Simulation summary

When KRb3C4O4 (Amm2, orthorhombic) is calculated with WC (remark: doubtful: it includes the strain energy of another functional's geometry), the enthalpy of mixing ΔH_mix from the I4/mmm end members KCO and RbCO is 4.258 meV per atom.